Computed values

Q: What does r2SCAN give for ScP3O9 (space group Cc, #9)?
A: The highest polar longitudinal frequency is 1336 cm-1.

Q: What does r2SCAN and r2SCAN+rVV10 give for CdAlSbS (space group R3m, #160)?
A: The highest polar longitudinal frequency is 447 cm-1.